Simulation summary

[r2SCAN] ScBaO₃ (space group Pm3̄m): largest atomic moment = 0.34 μB, magnetisation = 0.16 T, lead of parallel spins over the best other order = 24 meV per magnetic atom
[r2SCAN] Pb16Zr12Ti3OsO48 (space group P1): formation energy = -2.57 eV per atom